First-principles data

Q: What does HSE06 hybrid DFT give for substitutional cadmium on the indium site (site 1 of 2) in InBP2 in P3m1 (1/8 substitution)?
A: The energy of substitution is 0.13 eV.

Task: estimate the DFT (PBEsol) result for Ca2IrRhO6 in C2/m.
Answer: electronic density of states near the Fermi level (within about 0.4 eV) 0.559 states/eV per atom, spin polarization around the Fermi energy -2.00 %, largest atomic spin magnetic moment 0.088 Bohr magnetons and mixing energy relative to CaIrO3 and CaRhO3 in the Cmcm structure -7.081 meV per atom

Task: estimate the HSE12 result for Zr substituting for Nb in L12 NbRu3 in Pm-3m (11.1% Zr).
Answer: electronic density of states near the Fermi level (within about 0.4 eV) 0.797 states/eV per atom

Task: estimate the DFT (PBEsol) result for the (010) surface of La3GaO in C2/m (8.7 Å film).
Answer: surface energy σ 0.87 J m-2

Q: What does DFT (PBEsol) give for Fe4Mo in P-1?
A: The longitudinal sound velocity vl (polycrystalline) is 6.341 km s⁻¹, the transverse wave speed cT in a polycrystalline solid is 3.298 km s⁻¹ and the ΘD (elastic) is 482.6 K.

Task: estimate the r2SCAN meta-GGA result for substitutional lutetium on the scandium site in Sc2NO in R-3m (1/26 substitution).
Answer: electronic density of states near the Fermi level (within about 0.4 eV) 0.258 states/eV per atom

Task: estimate the r²SCAN+D3(BJ) result for 1T-TaS2 in P-3m1.
Answer: electronic density of states near the Fermi level (within about 0.4 eV) 0.454 states/eV per atom

Q: What does HSE06 hybrid DFT give for the (010) surface of Ca2PtAu in P21/m (4.4 Å film)?
A: The electronic density of states near the Fermi level (within about 0.2 eV) is 0.415 states/eV per atom.

Q: What does DFT (PBEsol) give for substitutional silicon on the aluminum site in AlCoF6 in R-3 (1/4 substitution)?
A: The electronic density of states near the Fermi level (within about 0.4 eV) is 0.447 states/eV per atom, the spin polarization around the Fermi energy is -99.67 %, the net spin magnetization integrated over the cell is 15 Bohr magnetons and the largest atomic spin magnetic moment is 3.070 Bohr magnetons.

Q: What does DFT (PBEsol) give for Ga2InP3 in Pm?
A: The computed maximum gap around the Fermi energy is 1.041 eV and the computed highest occupied to lowest unoccupied eigenvalue gap is 1.041 eV.

Task: estimate the r2SCAN meta-GGA result for Mg4AsSe2I in I-4 (remark: doubtful).
Answer: hole effective mass (harmonic mean over directions) 1.056 m₀

Q: What does HSE06 hybrid DFT give for ordered Hf0.5Zr0.5PdGe2 in P4mm?
A: The mean atomic volume is 17.1 Å³/atom.

Q: What does HSE06 hybrid DFT give for a (010)-oriented film of ZnMg2Si (film thickness ~8 Å, plane indexed on the ordered lattice, Cd replacing the outermost Mg atoms)?
A: The computed energy gap is 0.00 eV.

Task: estimate the r²SCAN+D3(BJ)-ATM result for YFrO2 in P63/mmc.
Answer: computed maximum gap around the Fermi energy 3.207 eV and computed highest occupied to lowest unoccupied eigenvalue gap 3.207 eV

Task: estimate the DFT-LDA result for ordered Hg0.6Zn0.4Se in Cm.
Answer: computed highest occupied to lowest unoccupied eigenvalue gap 0.064 eV

Task: estimate the r²SCAN+rVV10 result for CaAg2Ga in Pnma (remark: doubtful: it includes the strain energy of another functional's geometry).
Answer: formation energy per atom -0.32 eV/atom

Q: What does DFT (PBEsol) give for neutral antisite aluminum on the zirconium sublattice (14-fold site) in AlZr3C in Cmcm (30-site supercell, all Δμ = 0 relative to the elemental phases)?
A: The defect formation enthalpy ΔHf is 1.44 eV.

Q: What does r2SCAN meta-GGA give for substitutional titanium on the niobium site in Al3PdNb2 in P63/mmc (1/12 substitution)?
A: The a-axis lattice constant is 5.205 angstrom, the unit-cell parameter c is 7.963 angstrom, the ⟨dNN⟩ (dopant site, 16-fold coordination) is 3.022 angstrom and the volumetric strain based on volume per atom is 0.002 %.

Q: What does r2SCAN meta-GGA give for the (11-20) surface of CaCuZnAl in R3m (6.4 Å film)?
A: The electronic density of states near the Fermi level (within about 0.2 eV) is 0.513 states/eV per atom.

Q: What does DFT (PBEsol) give for the (110) facet of IrMoTaTi in F-43m (4.4-Å-thick slab)?
A: The surface energy σ is 2.77 J m-2.

Task: estimate the DFT (PBEsol) result for Al2Mo3Ta3C4 in P-3m1.
Answer: electronic density of states near the Fermi level (within about 0.4 eV) 0.467 states/eV per atom

Q: What does SevenNet-0 (machine-learned potential) give for Co3Ti2Sc in P4/mmm (remark: without LO-TO splitting)?
A: The highest-frequency Γ mode without LO–TO splitting is 219 cm-1.

Q: What does r²SCAN+SOC give for WTa5C6 in C2/m?
A: The electronic density of states near the Fermi level (within about 0.4 eV) is 0.329 states/eV per atom.

Q: What does SOGGA give for substitutional gallium on the germanium site in La10Ge3As3 in P-62m (1/6 substitution)?
A: The electronic density of states near the Fermi level (within about 0.4 eV) is 1.022 states/eV per atom.